First-principles data

r²SCAN predicts that rhombohedral ZnSiF6 (zinc hexafluorosilicate) in R-3 (for T = 300 K) has a median mean free path of heat-carrying phonons of 22 nm, a median group speed of heat-conducting phonon modes of 3.3 km s⁻¹ and a median phonon lifetime (heat-carrying modes) of 6.2 ps.

r²SCAN gives cubic Er2Sn2O7 (erbium stannate) in Fd-3m an effective longitudinal optical phonon frequency of 58 meV.

r2SCAN + spin-orbit coupling gives holes in 4H-ZnS in P63mc a Seebeck coefficient S at T = 600 K and doping concentration 1e+18 cm⁻³ of 667 uV/K, a Seebeck coefficient S at T = 600 K and doping concentration 1e+19 cm⁻³ of 469 uV/K, a Seebeck coefficient S at T = 600 K and doping concentration 1e+20 cm⁻³ of 275 uV/K and a Seebeck coefficient S at T = 600 K and doping concentration 1e+21 cm⁻³ of 107 uV/K.

r2SCAN + spin-orbit coupling gives electrons in Sr3SnTe4 in P4/mmm (remark: The undoped crystal's own electrons and holes change the coefficient by 10 μV/K or more up to 10¹⁸ per cm³ at 900 K, and the second set's often at heavier doping and lower temperature too. Those values hang on the gap, and on giving electrons and holes the same relaxation time. r2SCAN usually makes a gap too narrow. HSE06 gives these bands a gap of 1.06 eV) a Seebeck coefficient S at T = 600 K and doping concentration 1e+18 cm⁻³ of -509 uV/K, a Seebeck coefficient S at T = 600 K and doping concentration 1e+19 cm⁻³ of -314 uV/K, a Seebeck coefficient S at T = 600 K and doping concentration 1e+20 cm⁻³ of -155 uV/K and a Seebeck coefficient S at T = 600 K and doping concentration 1e+21 cm⁻³ of -69 uV/K.

HSE06 + spin-orbit coupling gives hole carriers in trigonal F1 Ir1 S1 in P3m1 a peak relaxation-time-normalized power factor at 300 K of 5.0 ×10¹⁰ W/(m K² s), a peak relaxation-time-normalized power factor at 600 K of 13 ×10¹⁰ W/(m K² s) and a peak relaxation-time-normalized power factor at 900 K of 24 ×10¹⁰ W/(m K² s).

HSE06 + spin-orbit coupling predicts that electrons in the conduction band of tetragonal F6 O1 Zn4 in P4_2/nmc has a Seebeck coefficient S at T = 300 K and doping concentration 1e+18 cm⁻³ of -378 uV/K, a Seebeck coefficient S at T = 300 K and doping concentration 1e+19 cm⁻³ of -190 uV/K and a Seebeck coefficient S at T = 300 K and doping concentration 1e+20 cm⁻³ of -57 uV/K.

r2SCAN+U gives orthorhombic Mg1 O3 V1 in Cmcm a root-mean-square displacement of magnesium atoms along a at 298 K of 0.076 Å, a b-axis RMS displacement of Mg at 298 K of 0.082 Å, an rms displacement of Mg along c at 298 K of 0.078 Å, a root-mean-square displacement of vanadium atoms along a at 298 K of 0.071 Å, a b-axis RMS displacement of V at 298 K of 0.075 Å and an rms displacement of V along c at 298 K of 0.068 Å.

r2SCAN and r2SCAN+rVV10 predicts that BaCa4Se5 in C2/m has a high-frequency dielectric constant ε∞ of 5.09, an ionic permittivity of 6.56, a refractive index (RI) of 2.26, a birefringence of 0.008, a normal-incidence reflectance below the band gap of 0.149 and an electronic polarizability αe of 38.3 Å³ per formula unit.

r²SCAN predicts that CuMg2(AsO4)2 in P-1 has a square root of the per-axis mean-square displacement (MSD) of Cu at 298 K of 0.083 Å, a square root of the per-axis mean-square displacement (MSD) of Mg at 298 K of 0.085 Å, a square root of the per-axis mean-square displacement (MSD) of As at 298 K of 0.070 Å and a square root of the per-axis mean-square displacement (MSD) of O at 298 K of 0.092 Å.

r²SCAN predicts that orthorhombic Cr1 Cu1 S3 Sr1 in Cmcm (for T = 300 K) has a size of cubic forces relative to harmonic forces in per cent for classical thermal motion of 21, a percentage of the inverse lifetime of heat-carrying phonons due to four-phonon collisions of 10 and an off-diagonal contribution to lattice thermal conductivity in percent of 4.

HSE gives hole carriers in monoclinic Cl1 Dy1 O3 Ti1 in C2/m a peak relaxation-time-normalized power factor at 300 K of 21 ×10¹⁰ W/(m K² s), a peak relaxation-time-normalized power factor at 600 K of 29 ×10¹⁰ W/(m K² s) and a peak relaxation-time-normalized power factor at 900 K of 34 ×10¹⁰ W/(m K² s).

r2SCAN + spin-orbit coupling predicts that orthorhombic Hf1 S4 Sr2 in Pbam has an a-axis electrical conductivity per relaxation time σ/τ of the undoped material at 900 K of 3e-05 ×10¹⁸ per Ω m s, an intrinsic b-axis conductivity normalised by the relaxation time τ at 900 K of 4.5e-05 ×10¹⁸ per Ω m s and a relaxation-time-normalized electrical conductivity of the undoped crystal parallel to the c axis at 900 K of 0.00015 ×10¹⁸ per Ω m s.